Formula	System	Functional	Remark	Result
amorphous HfO2 with 6.7 OH per nm²	reaction [C2H5O]* + HfCl4 → Cl* + [C2H5O]HfCl3 at a full inhibitor layer of ethanol (bound by EtOH + OH* → C2H5O* + H2O; 5.9 per nm²), less one molecule per cell,, 1.19 nm² cell, gas at 10 Pa	transition-state theory on r2SCAN+rVV10	not checked against measurements; from a constrained structure, not a true saddle; in the adsorbed product the ligand only bridges to the surface; one patch of a glass that a learned potential made; the top may be a constrained point on the way into the layer; with estimated vibrations	common logarithm of the rate coefficient for the reverse process (per second) at 250 °C 0.7
clean platinum (111) surface	reaction MoCl5 → MoCl4* + Cl* at a full inhibitor layer of (dimethylamino)trimethylsilane (bound by SiMe3(NMe2) → SiC5H14N* + ½ H2; 1.8 per nm²), less one molecule per cell,, supercell area 1.67 nm², p_gas = 10 Pa	transition-state theory on rev-vdW-DF2//r2SCAN+rVV10	not checked against measurements; an unconfirmed saddle; with estimated vibrations	common logarithm of the rate coefficient for the reverse process (per second) at 400 °C 11.3
clean TiN(100)	reaction Ru(PhEt)(Et-chd) → Ru(PhEt)* + Et-chd* (Ru(PhEt)(Et-chd) = (1-ethyl-1,4-cyclohexadiene)(ethylbenzene)ruthenium) at a full inhibitor layer of bis(dimethylamino)dimethylsilane (bound by SiMe2(NMe2)2 → SiC4H12N* + C2H6N*; 1.1 per nm²), supercell area 1.78 nm², p_gas = 10 Pa	transition-state theory on rev-vdW-DF2//r2SCAN+rVV10	not checked against measurements; a spectator ligand has slipped on or left its metal; a structure isn't fully relaxed; from a constrained structure, not a true saddle; with estimated vibrations	common logarithm of the rate coefficient for the reverse process (per second) at 250 °C -12.5; log10 γ (γ = reaction probability per collision) at 250 °C -27.5
amorphous Al2O3 with 7.2 OH per nm²	reaction O-[C3H9Si]* + Mo(NtBu)2(NMe2)2 → O-Mo(NtBu)2(NMe2)* + [C3H9Si]NMe2 (Mo(NtBu)2(NMe2)2 = bis(tert-butylimido)bis(dimethylamido)molybdenum) at a full inhibitor layer of (dimethylamino)trimethylsilane (bound by SiMe3(NMe2) + H* → SiC3H9* + C2H7N; 2.7 per nm²), 1.11 nm² cell, gas at 10 Pa	transition-state theory on rev-vdW-DF2//r2SCAN+rVV10	not checked against measurements; one patch of a glass that a learned potential made; the slab has a lower form; with estimated vibrations	common logarithm of the rate coefficient for the reverse process (per second) at 250 °C 4.8; log10 γ (γ = reaction probability per collision) at 250 °C -25.6
a-Si₂N₂O (NH₂: 1.7 nm⁻², OH: 3.4 nm⁻², NH: 3.4 nm⁻²)	reaction O-H* + RuO4 → O-RuO3(OH)*, supercell area 1.18 nm², p_gas = 10 Pa	transition-state theory on rev-vdW-DF2//r2SCAN+rVV10	this method missed its lab check on sticking probabilities; its edge-sharing tetrahedra may be unusually reactive; one patch of a glass that a learned potential made; the slab has a lower form	common logarithm of the rate coefficient for the reverse process (per second) at 250 °C 11.2
bare tetragonal W2N(001), of the β-Mo2N type	reaction MoO2Cl2 → MoO2Cl* + Cl*, supercell area 1.46 nm², p_gas = 10 Pa	transition-state theory on rev-vdW-DF2//r2SCAN+rVV10	this method missed its lab check on sticking probabilities; a lower path may exist; its electronic state is in doubt; the product is barely a minimum; the slab has a lower form	common logarithm of the rate coefficient for the reverse process (per second) at 250 °C 12.1
bare W(110)	reaction Hf(MeCp)2Me(OMe) → C14H19HfO* + H* (by C-H scission; Hf(MeCp)2Me(OMe) = methoxo(methyl)bis(methylcyclopentadienyl)hafnium) at a full inhibitor layer of ethanol (bound by EtOH → C2H5O* + ½ H2; 6.7 per nm²), less one molecule per cell,, 1.48 nm² cell, gas at 10 Pa	transition-state theory on optB88-vdW//r2SCAN+rVV10	not checked against measurements; a product has no bond to the surface, and might desorb; the reference layer relaxed to a lower form; with estimated vibrations	common logarithm of the rate coefficient for the reverse process (per second) at 250 °C 2.9
amorphous Si₃N₄, surface groups: 4.3 NH₂/nm² + 4.3 NH/nm²	reaction [C4H10N]H* + RuO4 → [C4H10N]ORuO2(OH)* at a full inhibitor layer of butylamine (bound by BuNH2 → C4H11N*; 1.7 per nm²), less one molecule per cell,, supercell area 1.16 nm², p_gas = 10 Pa	transition-state theory on optB88-vdW//r2SCAN+rVV10	not checked against measurements; a higher saddle may lie on the way; a lower path may exist; an unconfirmed saddle; its edge-sharing tetrahedra may be unusually reactive; one patch of a glass that a learned potential made; the slab has a lower form; with estimated vibrations	common logarithm of the rate coefficient for the reverse process (per second) at 250 °C -5.2; log10 γ (γ = reaction probability per collision) at 250 °C -4.7
clean molybdenum (110) surface	reaction MoO2Cl2 → MoO2Cl* + Cl* at a full inhibitor layer of ethanethiol (bound by EtSH → C2H5S* + ½ H2; 5.9 per nm²), less one molecule per cell,, supercell area 1.54 nm², p_gas = 10 Pa	transition-state theory on r2SCAN+rVV10	not checked against measurements; from a constrained structure, not a true saddle; the rate leaves out the wait in a deeper state, so may be far too fast; the top may be a constrained point on the way into the layer; with estimated vibrations	common logarithm of the rate coefficient for the reverse process (per second) at 400 °C -5.5; log10 γ (γ = reaction probability per collision) at 400 °C 0.0
AlN(0001) with 3/4 ML NH₂ and 1/4 ML NH₃ on the top-layer Al atoms	reaction N-H* + Hf(MeCp)2Me2 → N-Hf(MeCp)2Me* + CH4 (with that N pulled off the surface in the product's settled form, so that the unit has no bond to the surface; Hf(MeCp)2Me2 = dimethylbis(methylcyclopentadienyl)hafnium), supercell area 1.00 nm², p_gas = 10 Pa	transition-state theory on HSE06-D3(BJ)//r2SCAN+rVV10	r2SCAN+rVV10 missed its lab check on sticking probabilities; a product has no bond to the surface, and might desorb; the polar slab has an unscreened field; the saddle covers only part of the step	common logarithm of the rate coefficient for the reverse process (per second) at 250 °C -4.8
clean C54-TiSi₂(001)	reaction AcOH → OAc* + H* (by O-H scission, with further changes of bonds; AcOH = acetic acid), supercell area 1.57 nm², p_gas = 10 Pa	transition-state theory on r2SCAN+rVV10	this method missed its lab check on sticking probabilities; other bonds change too; the slab has a lower form	common logarithm of the rate coefficient for the reverse process (per second) at 250 °C 0.5; log10 γ (γ = reaction probability per collision) at 250 °C 0.0
bare Cu(111)	reaction MoCl5 → MoCl4* + Cl* at a full inhibitor layer of acetic acid (bound by AcOH → C2H3O2* + ½ H2; 6.7 per nm²), 1.48 nm² cell, gas at 10 Pa	transition-state theory on optB88-vdW//r2SCAN+rVV10	not checked against measurements; the inhibitors move aside, over an unknown barrier; with estimated vibrations	common logarithm of the rate coefficient for the reverse process (per second) at 400 °C 4.4
clean ruthenium (0001) surface	reaction Hf(NMe2)4 → C8H23HfN4* + H* (by C-H scission; Hf(NMe2)4 = tetrakis(dimethylamido)hafnium) at a full inhibitor layer of chlorotrimethylsilane (bound by SiMe3Cl → SiC3H8Cl* + ½ H2; 1.9 per nm²), supercell area 1.57 nm², p_gas = 10 Pa	transition-state theory on r2SCAN+rVV10	not checked against measurements; an unconfirmed saddle; other bonds change too; the inhibitors move aside, over an unknown barrier; with estimated vibrations	common logarithm of the rate coefficient for the reverse process (per second) at 250 °C 6.9; log10 γ (γ = reaction probability per collision) at 250 °C 0.0
amorphous SiO₂ surface with an OH density of 4.1 nm⁻²	reaction O-H* + HfCp(NMe2)3 → O-Hf(C5H5)(NMe2)2* + HNMe2 (HfCp(NMe2)3 = (cyclopentadienyl)tris(dimethylamido)hafnium) at a full inhibitor layer of methanesulfonic acid (bound by MeSO3H + OH* → CH3SO3* + H2O; 3.4 per nm²), less one molecule per cell,, supercell area 1.45 nm², p_gas = 10 Pa	transition-state theory on optB88-vdW//r2SCAN+rVV10	not checked against measurements; a spectator ligand has slipped on or left its metal; an unconfirmed saddle; one patch of a glass that a learned potential made; the slab has a lower form; with estimated vibrations	common logarithm of the rate coefficient for the reverse process (per second) at 250 °C 10.6
a-MoO₃ surface (4.1 OH nm⁻²) representing the native oxide of molybdenum	reaction [C2H3O2]* + HfCl4 → Cl* + [C2H3O2]HfCl3* at a full inhibitor layer of acetic acid (bound by AcOH + OH* → C2H3O2* + H2O; 4.1 per nm²), supercell area 1.46 nm², p_gas = 10 Pa	transition-state theory on optB88-vdW//r2SCAN+rVV10	not checked against measurements; a lower path may exist; a structure isn't fully relaxed; a surface atom is drawn up, over an unknown barrier; from a constrained structure, not a true saddle; in the adsorbed product the ligand only bridges to the surface; one patch of a glass that a learned potential made; other bonds change too; the reference layer relaxed to a lower form; with estimated vibrations	common logarithm of the rate coefficient for the reverse process (per second) at 250 °C 6.4
Cu native-oxide surrogate, Cu₂O(100) with 5.6 bridging OH per square nanometer	reaction [C2H5O]* + HfCl4 → Cl* + [C2H5O]HfCl3 at a full inhibitor layer of ethanol (bound by EtOH + OH* → C2H5O* + H2O; 5.6 per nm²), supercell area 1.43 nm², p_gas = 10 Pa	transition-state theory on r2SCAN+rVV10	not checked against measurements; a higher saddle may lie on the way; an unconfirmed saddle; other bonds change too; with estimated vibrations	common logarithm of the rate coefficient for the reverse process (per second) at 250 °C -1.8
disordered RuO2 layer on Ru(0001), with 3.8 OH per nm² (a model of ruthenium's native oxide)	reaction O-H* + Hf(NMe2)4 → O-Hf(NMe2)3* + HNMe2 (Hf(NMe2)4 = tetrakis(dimethylamido)hafnium), 1.57 nm² cell, gas at 10 Pa	transition-state theory on rev-vdW-DF2//r2SCAN+rVV10	this method missed its lab check on sticking probabilities; its electronic state is in doubt; one patch of a glass that a learned potential made	common logarithm of the rate coefficient for the reverse process (per second) at 250 °C 10.7; log10 γ (γ = reaction probability per collision) at 250 °C 0.0
hydroxylated monoclinic ZrO₂ (1̄11) surface with a bridging OH density of 4.5 nm⁻²	reaction O-H* + Si(nPr)(OMe)3 → O-Si(nPr)(OMe)2* + MeOH (Si(nPr)(OMe)3 = trimethoxy(propyl)silane), supercell area 1.33 nm², p_gas = 10 Pa	transition-state theory on HSE06-D3(BJ)//r2SCAN+rVV10	r2SCAN+rVV10 missed its lab check on sticking probabilities	common logarithm of the rate coefficient for the reverse process (per second) at 250 °C 7.9; log10 γ (γ = reaction probability per collision) at 250 °C 0.0
amorphous TiO₂ surface with an OH density of 4.1 nm⁻²	reaction O-H* + MoCl5 → O-MoCl4* + HCl, supercell area 1.46 nm², p_gas = 10 Pa	transition-state theory on HSE06-D3(BJ)//r2SCAN+rVV10	r2SCAN+rVV10 missed its lab check on sticking probabilities; one patch of a glass that a learned potential made; with estimated vibrations	common logarithm of the rate coefficient for the reverse process (per second) at 250 °C 3.8; log10 γ (γ = reaction probability per collision) at 250 °C 0.0
bare NiSi(010) slab cut from the Pnma cell with b as its shortest edge	reaction MoCl5 → MoCl4* + Cl* at a full inhibitor layer of (dimethylamino)trimethylsilane (bound by SiMe3(NMe2) → SiC5H14N* + ½ H2; 0.9 per nm²), supercell area 1.13 nm², p_gas = 10 Pa	transition-state theory on r2SCAN+rVV10	not checked against measurements; an unconfirmed saddle; other bonds change too; the slab has a lower form; with estimated vibrations	common logarithm of the rate coefficient for the reverse process (per second) at 400 °C 9.6